First-principles data

Crystal & Symmetry & System & Theory & Result \\
\hline
Pd4AuSn & C2/m & - & DFT (r2SCAN) & formation energy -0.3 eV/atom \\
Ta$_2$Ru$_3$Co$_3$ & P$\bar{4}$m2 & - & EV93 & density of states within about 0.4 eV of the Fermi level 1.121 states/eV per atom \\
CaSc$_2$In$_3$ (1 1 0) surface & P4/mmm & 10.1 Å slab & hybrid DFT (HSE06) & computed band gap 0.0 eV \\
In$_5$GaP$_2$Sb$_4$ & Pmm2 & - & hybrid DFT (HSE06) & computed widest gap near the Fermi level 0.280 eV; computed gap between filled and empty levels 0.280 eV \\